DFT results

[r2SCAN meta-GGA] Ba3Ga4Sn4 in Immm, #71: unscreened plasma energy of free electrons = 3.47 eV, least unscreened plasma energy over polarisations = 1.73 eV, lowest plasmon = 11.03 eV, sunlight absorbed by an opaque piece = 46 %, daylight through a 10 nm film = 22 %, width of hyperbolic range = 0.00 eV
[r2SCAN meta-GGA] Heusler Co2MnSb in Fm-3m, #225: elastic constant (C11) = 264 GPa, elastic constant (C12) = 141 GPa, elastic constant (C44) = 115 GPa